cubic zinc(II) sulfide, Ag_Zn center, most stable geometry for each charge state
functional: DFT-HSE06
remark: a charge isn't stable at this strain; not checked against measurements
ε(+1/0) − E_VBM at ΔV/V = -1.5% (hydrostatic): -0.002 eV
(+1/0) transition level above the valence band maximum under -2% biaxial (001) in-plane strain, for the lowest-energy orientation: -0.006 eV
(+1/0) transition level above the valence band maximum under +2% biaxial (001) in-plane strain, for the lowest-energy orientation: -0.115 eV
ε(+1/0) − E_VBM for the lowest-energy orientation under [110] uniaxial stress at -1% strain: -0.054 eV
ε(+1/0) − E_VBM for the lowest-energy orientation under [110] uniaxial stress at +1% strain: -0.002 eV

ordered Hf0.5Zr0.5O2 (No. 7), La_Zr-W_Hf complex, ordered phase of the alloy, minimum-energy defect configuration at each q
functional: DFT-HSE06
remark: the supercell may bias an open shell's anisotropy; not checked against measurements
ε(0/-1) − E_VBM at ΔV/V = -1.5% (hydrostatic): 3.808 eV
ε(0/-1) − E_VBM at ΔV/V = +1.5% (hydrostatic): 3.732 eV
(0/-1) charge transition level above the VBM at -2% biaxial strain in the (001) plane: 3.815 eV
(0/-1) charge transition level above the VBM at +2% biaxial strain in the (001) plane: 3.760 eV
CTL (0/-1) referenced to the valence band edge at -1% strain, uniaxial loading along [100]: 3.750 eV
CTL (0/-1) referenced to the valence band edge at +1% strain, uniaxial loading along [100]: 3.777 eV

4H-carborundum (No. 186), arsenic substitutional on silicon next to a vanadium substitutional on silicon, most stable geometry for each charge state
functional: DFT-HSE06
remark: the pair may not be bound; not checked against measurements
ε(+2/+1) − E_VBM at ΔV/V = -1.5% (hydrostatic): 0.608 eV
ε(+2/+1) − E_VBM at ΔV/V = +1.5% (hydrostatic): 0.538 eV
(+2/+1) charge transition level above the VBM at -2% biaxial strain in the (001) plane: 0.591 eV
(+2/+1) charge transition level above the VBM at +2% biaxial strain in the (001) plane: 0.393 eV
ε(+2/+1) − E_VBM for the lowest-energy orientation under [100] uniaxial stress at -1% strain: 0.513 eV
ε(+2/+1) − E_VBM for the lowest-energy orientation under [100] uniaxial stress at +1% strain: 0.508 eV

zinc-blende GaAs (F-43m), Pt on Ga's site, in its lowest form at each charge
functional: DFT-HSE06
remark: the spin is unsure
ε(0/-1) − E_VBM at ΔV/V = -1.5% (hydrostatic): 0.703 eV
ε(0/-1) − E_VBM at ΔV/V = +1.5% (hydrostatic): 0.705 eV
(0/-1) transition level above the valence band maximum under -2% biaxial (001) in-plane strain, for the lowest-energy orientation: 0.539 eV
(0/-1) transition level above the valence band maximum under +2% biaxial (001) in-plane strain, for the lowest-energy orientation: 0.493 eV
ε(0/-1) − E_VBM for the lowest-energy orientation under [110] uniaxial stress at -1% strain: 0.625 eV
ε(0/-1) − E_VBM for the lowest-energy orientation under [110] uniaxial stress at +1% strain: 0.615 eV

bromellite (beryllia), V_Be-V_Be complex, most stable geometry for each charge state
functional: DFT-HSE06
remark: the spin is unsure; not checked against measurements
ε(-1/-2) − E_VBM at ΔV/V = -1.5% (hydrostatic): 2.480 eV
ε(-1/-2) − E_VBM at ΔV/V = +1.5% (hydrostatic): 2.407 eV
(-1/-2) charge transition level above the VBM at -2% biaxial strain in the (001) plane: 2.420 eV
(-1/-2) charge transition level above the VBM at +2% biaxial strain in the (001) plane: 2.345 eV
ε(-1/-2) − E_VBM for the lowest-energy orientation under [100] uniaxial stress at -1% strain: 2.443 eV
ε(-1/-2) − E_VBM for the lowest-energy orientation under [100] uniaxial stress at +1% strain: 2.419 eV

rutile GeO2 (P42/mnm), Cd on Ge's site, in its lowest form at each charge
functional: DFT-HSE06
remark: the supercell may bias an open shell's anisotropy; not checked against measurements
ε(-1/-2) − E_VBM at ΔV/V = -1.5% (hydrostatic): 1.515 eV
ε(-1/-2) − E_VBM at ΔV/V = +1.5% (hydrostatic): 1.398 eV
(-1/-2) charge transition level above the VBM at -2% biaxial strain in the (001) plane: 1.497 eV
(-1/-2) charge transition level above the VBM at +2% biaxial strain in the (001) plane: 1.434 eV
CTL (-1/-2) referenced to the valence band edge at -1% strain, uniaxial loading along [100]: 1.467 eV
CTL (-1/-2) referenced to the valence band edge at +1% strain, uniaxial loading along [100]: 1.458 eV

MgO (magnesia) (No. 225), Ga_Mg-H_i complex, most stable geometry for each charge state
functional: DFT-HSE06
remark: the pair may not be bound; not checked against measurements
ε(+2/0) − E_VBM at ΔV/V = -1.5% (hydrostatic): 4.166 eV
ε(+2/0) − E_VBM at ΔV/V = +1.5% (hydrostatic): 4.069 eV
(+2/0) transition level above the valence band maximum under -2% biaxial (001) in-plane strain, for the lowest-energy orientation: 4.113 eV
ε(+2/0) − E_VBM for the lowest-energy orientation under [110] uniaxial stress at -1% strain: 4.103 eV
ε(+2/0) − E_VBM for the lowest-energy orientation under [110] uniaxial stress at +1% strain: 4.049 eV